DFT results

## P6₃mc phase of ZnO with 1.39% of its zinc atoms replaced by silicon (5.9×10²⁰ cm⁻³), neutral dopants on a regular lattice, r2SCAN cell of the dopant-free crystal, SOC off
r2SCAN results
remark: the same calculation in HSE06 missed its lab check
EF − EV: 2.396 eV
optical band gap widening: 1.301 eV
optical m* for n-type carriers: 0.471 m₀
unscreened plasma frequency: 1.86 eV

## Si(110) covered with hydrogen except at the reacting site, band of the Si-H stretch of SiH bonded to Ge and two Si (one mode per cell) at the reacting site after the step SiH2Cl* → SiH* + HCl(g) (at two bonded surface atoms (Ge-SiH2Cl and Ge-H)), 1.3 nm² surface cell
rev-vdW-DF2 results
remark: the product may have lower forms
vibrational frequency in the harmonic approximation: 2064 cm-1

## amorphous SiO2 with a methylated surface, used as a model of SiOCH, having 2.8 Si-CH3 and 1.4 OH per square nanometer, MoO2Br2 adsorbed, in-plane cell area 1.45 nm², pressure of the gas 10 Pa
transition-state theory on HSE06-D3(BJ)//r²SCAN+rVV10 results
remark: not checked against measurements; one patch of a glass that a learned potential made; the slab may have a lower form
log10 of the equilibrium site occupancy (fraction of sites) by the intact molecule at 250 °C, neglecting reactions: -5.3

## amorphous Si3N4 with surface densities of 4.3 NH2 and 4.3 NH per nm², reaction NH2* + Hhfac → hfac* + NH3 (Hhfac = hexafluoroacetylacetone (enol)), surface cell area 1.16 nm²
rev-vdW-DF2//r²SCAN+rVV10 results
remark: r2SCAN+rVV10 missed its lab check on barriers; a lower path may exist; its edge-sharing tetrahedra may be unusually reactive; one patch of a glass that a learned potential made; the slab has a lower form
activation barrier relative to the adsorbed state: 0.73 eV
saddle-point energy relative to the isolated reactants: 0.01 eV